Calculated properties

Calculations on the reaction O-[C3H9Si]* + Ru(dmpd)2 → O-Ru(dmpd)* + [C3H9Si]dmpd (Ru(dmpd)2 = bis(2,4-dimethylpentadienyl)ruthenium) at a full inhibitor layer of (dimethylamino)trimethylsilane (bound by SiMe3(NMe2) + H* → SiC3H9* + C2H7N; 2.8 per nm²), less one molecule per cell, on amorphous SiO2 with 4.1 OH per nm² (1.45 nm² cell, gas at 10 Pa) with transition-state theory on rev-vdW-DF2//r2SCAN+rVV10 (remark: not checked against measurements; from a constrained structure, not a true saddle; one patch of a glass that a learned potential made; the final products' energy is unknown; the slab has a lower form; with estimated vibrations) yield a log10 of the site-normalized net reaction rate in s⁻¹ at 150 °C, with competing channels neglected of -28.8, a log10 of the site-normalized net reaction rate in s⁻¹ at 250 °C, with competing channels neglected of -23.5 and a log10 of the site-normalized net reaction rate in s⁻¹ at 350 °C, with competing channels neglected of -19.9.